Computed values

When triclinic antimony sulfide (P-1) is calculated with r2SCAN+D3(BJ), the lattice constant a is 6.211 Å, the lattice constant b is 8.817 Å and the lattice constant c is 10.71 Å.
We ran DFT-HSE06 on D1a MoNi₄(100) surface (11.3 Å slab) and found that its work function is 4.7 eV.
We ran DFT-r2SCAN on Sc2RuZn2 (I4/mmm) (remark: doubtful) and found that its density of states within about 0.2 eV of the Fermi level is 0.279 states/eV per atom.
We ran DFT-PBEsol on Cd substituting for Al (site 2 of 4) in ScHf3Al8 (Cm) (1 in 24) and found that its substitution energy is 0.7 eV.
We ran PBEsol+D3(BJ) on tetragonal K₂MgH₄(001) surface (I4/mmm) (13.4 Å slab) and found that its electron affinity is 0.7 eV.
When tetragonal Ti₆CN₂ (P4₂/mnm) is calculated with DFT-r2SCAN, the energy of formation is -1.3 eV/atom.
We ran DFT (LDA) on monoclinic In₂SSe₂ (C2/m) and found that its mean electron mass is 0.12 m_e.
When a neutral Sb vacancy (V_Sb) (next to 2 Ir and 8 Zr) in monoclinic Zr₁₀IrSb₅ (C2) (calculated in a cell of 32 atoms) is calculated with optPBE-vdW, the density of states within about 0.4 eV of the Fermi level is 0.916 states/eV per atom.
We ran r2SCAN+SOC on an In-on-Cd substitution (In_Cd) in tetragonal Cs₂MgCdP₂ (P-4m2) (1 in every 8 substituted) and found that its substitution energy is 0.7 eV.
We ran MS0 on tetragonal Sr₂PdAg₃Ga₄ (P-4m2) and found that its density of states within about 0.4 eV of the Fermi level is 0.475 states/eV per atom.
When the (110) surface of Ti13Ni2 (P-1) (8.3 Å film) is calculated with vdW-DF2, the density of states within about 0.2 eV of the Fermi level is 1.461 states/eV per atom.
We ran MS-PBEl on a Zn-on-Al substitution (Zn_Al) in orthorhombic BaMg₅Al₂ (Immm) (1 in every 16 substituted) and found that its density of states within about 0.4 eV of the Fermi level is 0.416 states/eV per atom.